DFT results

monoclinic zirconia (P2_1/c), F_{i}-F_{i} by r2SCAN meta-GGA (remark: the host may rearrange around F_i–F_i(0)) => transition level above valence band (0/-2) 1.42 eV
ZnAlAsS (R3m), C_{As}, in the growth limit that most favours this defect by r2SCAN with HSE06 band edges => formation energy with Fermi level in mid gap 1.09 eV